GaHf4C3 (P63/mmc) / DFT (r2SCAN) / worst-axis ρ_0λ: 106 ×10⁻¹⁶ Ω m²
GaNi2Sc2 (C2/c) / DFT (r2SCAN) / second-order elastic constant C11: 187 GPa / second-order elastic constant C12: 92.6 GPa / second-order elastic constant C13: 87.2 GPa / second-order elastic constant C22: 155 GPa / second-order elastic constant C23: 91.9 GPa / second-order elastic constant C33: 168 GPa
AlScY2 (Imm2) / DFT (r2SCAN) / second-order elastic constant C11: 89.1 GPa / second-order elastic constant C12: 43.7 GPa / second-order elastic constant C13: 36.3 GPa / second-order elastic constant C22: 106 GPa / second-order elastic constant C23: 11.6 GPa / second-order elastic constant C33: 115 GPa
UCaSi2O7 (C2) / r²SCAN+U / V/N: 14 Å3/atom
MgGa2Sn (P4/mmm) / DFT (r2SCAN) / average Mg Bader charge: 1.55 e / average Ga Bader charge: -0.50 e / average Sn Bader charge: -0.54 e
Ca3Rh8In (R3m) / DFT (r2SCAN) / g(E_F): 0.89 per eV per atom
Tl3Cr2HfS6 (C2/m) / DFT (r2SCAN) / density of states at the Fermi energy including spin-orbit interaction: 0.22 per eV per atom
In2CuAsS2 (I-4m2) / DFT (r2SCAN) / V_zz(Cu): 1.01 ×10²¹ V/m² / η of the EFG at Cu: 0.00 / magnitude of the Cu quadrupole coupling constant: 5.39 MHz / maximum copper nuclear quadrupole resonance (NQR) frequency: 2.69 MHz / V_zz(In): 3.13 ×10²¹ V/m² / η of the EFG at In: 0.94
KAg2VBr6 (P1) / r²SCAN+U+rVV10 / effective mass m_n* for electrons 10° away from [110]: 2.4 m_e / effective mass m_n* for electrons 5° away from [1−10]: 4.2 m_e / effective mass of electrons at an angle of 11° to the normal of the ab plane: 11 m_e
Ni2ThGe2 (I4/mmm) / DFT (r2SCAN) / formation energy: -0.7 eV atom⁻¹
WTi3Bi6O18 (P1) / r²SCAN shifted to the HSE06 gap / direct optical absorption onset E_onset at 1 μm⁻¹: 4.04 eV / calculated offset of the absorption onset above the band gap: 0.49 eV / direct optical absorption onset E_onset at 10 μm⁻¹: 4.45 eV / direct-transition absorption coefficient α(589 nm): 0.00 per μm / ideal solar cell efficiency for a 0.5 μm thick absorber with direct absorption only: 0.2 %
Ni2MnCr (I-4m2) / DFT (r2SCAN) / magnetization M: 0.3 μ_B/atom